Computed values

CuHfTi [P4/nmm] by HISS → calculated band gap 0.00 eV
rhombohedral Sb [R3̄m] by GGA-PBEsol (remark: doubtful) → density of states within about 0.4 eV of the Fermi level 0.213 states/eV per atom
Mo₃Nb₄Ru₂ [P3̄m1] by GGA-PBEsol → volume 15.8 Å³ per atom
Cu₂Se₄SnTl₂ [Fmm2] by HSE → calculated band gap 0.89 eV